First-principles data

Q: What does r2SCAN on r2SCAN+rVV10 geometries give for a surface Si atom (bonded to 3 Si, and to N of the adsorbate; 1.4 Å below the adsorbate-free surface's top heavy atom) beside reacted Sn(NMe2)4 (split into C6H18FN3Sn (with F from the slab, with no bond to the surface) and C2H6N (on Si)) on Si(100)-(2×1), with one F on each dimer atom (coverage 0.85 per nm²) (remark: other products may be lower)?
A: The Bader charge of Si (ground state) is 1.05 e and the Bader charge of Si (with the core hole, counting its charge) is -0.20 e.